According to PBEsol on HSE06 geometries, the P$_{\mathrm{N}}$–N$_{\mathrm{i}}$ center in α-gallium mononitride (charge 0, spin 1/2, about Cs symmetry, nucleus: Ga with 3 N at 1.92 to 1.93 Å and 1 P at 2.17 Å, 2.17 Å from the atom with the most spin) has a ⁶⁹Ga nuclear quadrupole coupling eQV_zz/h of 9.12 MHz and a local spin population from Voronoi analysis of 0.003 electrons. At the DFT-r2SCAN level, an O atom (bonded to 3 In; 2.66 Å from the defect) at an O vacancy (charge 0; the missing O was bonded to 3 In and 1 Zn; nearest metals In at 2.1 Å, In at 2.1 Å, Zn at 2.6 Å, In at 2.9 Å and Zn at 3.7 Å) in a-InGaZnO (In:Ga:Zn = 10:1:1) (remark: such values missed their lab check; a learned potential made the glass) shows a ¹⁷O NMR quadrupolar coupling parameter C_Q of 4.74 MHz and an electric field gradient asymmetry parameter of 0.18. According to PBEsol ΔSCF on r2SCAN+rVV10 geometries, a surface Ti atom (bonded to 4 O, and to O of the adsorbate; 1.6 Å below the adsorbate-free surface's top heavy atom) beside intact adsorbed butanal on (001)-oriented anatase TiO$_{2}$ after surface hydroxylation (4.7 × 10¹⁴ terminal OH groups/cm²) (coverage 0.78 per nm²) (remark: the real surface's full reconstruction is left out; its calibration, in a metal, may not carry over; at best metastable, as a reacted form is lower; a bond of the surface opens; less sure for a transition metal in a compound) has a Ti 2p3/2 BE (vs. E$_{vac}$ of the adsorbate-free surface, one-point calibration to experiment) of 462.72 eV. According to r2SCAN+rVV10//rev-vdW-DF2, cyclo[CH2CH2CH2CHCHCH] adsorbed on Al/Ru-terminated RuAl(110) (remark: the same calculation in rev-vdW-DF2 missed its lab check; the slab's lower magnetic state isn't used) has a formation energy referenced to gas-phase CH$_{4}$ and H$_{2}$ of 4.67 eV.